Calculated properties

r2SCAN run on FeNi2Rh (I4/mmm) finished: permittivity at 633 nm (ε1) = -7.1, permittivity at 633 nm (ε2) = 35